DFT results

indium on the aluminum site near the interface of a-Al2O3 on a-In3GaZn2O8, at a depth of 5.3 Å in amorphous Al2O3 from interface 1, 5-fold coordinated by O by r2SCAN (remark: one site in one model; shallow levels aren't counted) → charge state stable throughout the band gap of amorphous In3GaZn2O8 0.00 e
indium interstitial near the heterointerface of an amorphous HfO2 film on amorphous In3GaZn2O8, a-HfO2, 0.5 Å from interface 1, bonding 5 O (charge +3) / 5 O + 1 Zn (charge +1) by HSE06 (remark: one site in one model; shallow levels aren't counted; includes a wider rearrangement of the stack; the defect moves or rebonds away from this site) → charge state stable throughout the band gap of amorphous In3GaZn2O8 3 e